DFT results

PbAg2O2 [#15] was studied in revPBE, where its calculated minimum direct band gap equals 1.641 eV. ZnSiN2 [#156] (+1% isotropic strain within the (11-20) plane) was studied in HSE06@PBE, where its calculated minimum direct band gap equals 1.942 eV. Within GGA-PBEsol, Ga8P7As [#146] (remark: doubtful: the gap is so narrow that the bands may be crossed or inverted) is found to have a calculated minimum direct band gap of 0.140 eV. Within GGA-PBE, GeSi2O6 [#21] (uniaxially strained by +2% along [001]) is found to have a calculated minimum direct band gap of 4.271 eV.